* RhRu₇ in Fm-3m, No. 225: r²SCAN density 12.41 g/cm³, mean distance to the nearest neighbour 2.677 Å, lattice constant a 7.570 Å, mean distance from the Ru site to its 12 nearest neighbours 2.677 Å
* ZnPdScY in Amm2, No. 38: r²SCAN density 6.065 g/cm³, mean distance to the nearest neighbour 2.794 Å, lattice constant a 4.444 Å, lattice constant b 3.621 Å, lattice constant c 10.40 Å, mean distance from the Zn site to its 9 nearest neighbours 2.890 Å
* PbMgCs₂SeS₃ in Cm, No. 8: HSE06 density 4.360 g/cm³, mean distance to the nearest neighbour 2.771 Å, lattice constant a 6.997 Å, lattice constant b 12.30 Å, lattice constant c 6.894 Å, β of the conventional cell 120.3 °
* Sn₂TeSe₅S in Cm, No. 8: r²SCAN+D3(BJ) density 5.524 g/cm³, mean distance to the nearest neighbour 2.668 Å, lattice constant a 6.658 Å, lattice constant b 11.50 Å, lattice constant c 6.220 Å, β of the conventional cell 90.52 °
* Ti₂HfS₃ in P-62c, No. 190: r²SCAN density 6.526 g/cm³, mean distance to the nearest neighbour 2.515 Å, lattice constant a 5.753 Å, lattice constant c 6.577 Å, mean distance from Ti to its 6 nearest neighbours 2.520 Å, mean distance from Hf to its 6 nearest neighbours 2.537 Å
* InZn₂SrSi in I4mm, No. 107: r²SCAN density 5.613 g/cm³, mean distance to the nearest neighbour 2.736 Å, lattice constant a 4.356 Å, lattice constant c 11.27 Å, mean distance from the In site to its 5 nearest neighbours 2.704 Å
* HfZn₂SiO₆ in R3, No. 146: r²SCAN density 7.230 g/cm³, mean distance to the nearest neighbour 1.859 Å, lattice constant a 5.054 Å, lattice constant c 13.49 Å, mean distance from the Hf site to its 6 nearest neighbours 2.083 Å
* SnFe₂Ge in Fm-3m, No. 225: GGA-PBEsol density 9.499 g/cm³, mean distance to the nearest neighbour 2.581 Å, lattice constant a 5.962 Å, mean distance from the Sn site to its 8 nearest neighbours 2.581 Å
* InScN₂ in P-3m1, No. 164: r²SCAN density 6.460 g/cm³, mean distance to the nearest neighbour 2.285 Å, lattice constant a 3.249 Å, lattice constant c 15.84 Å, mean distance from the In site to its 6 nearest neighbours 2.317 Å
* NiIrW₆ in Pm-3, No. 200: r²SCAN density 18.58 g/cm³, mean distance to the nearest neighbour 2.539 Å, lattice constant a 4.946 Å, mean distance from the W site to its 14 nearest neighbours 2.874 Å
* Al₄NPAs₂ in Pm, No. 6: r²SCAN density 3.391 g/cm³, mean distance to the nearest neighbour 2.165 Å, lattice constant a 6.107 Å, lattice constant b 3.732 Å, lattice constant c 6.504 Å, β of the conventional cell 90.34 °
* MnHg₄Se₂Te₃ in Imm2, No. 44: r²SCAN (remark: not the ground state) density 7.189 g/cm³, mean distance to the nearest neighbour 2.734 Å, lattice constant a 4.523 Å, lattice constant b 4.524 Å, lattice constant c 31.56 Å, mean distance from the Hg site to its 4 nearest neighbours 2.766 Å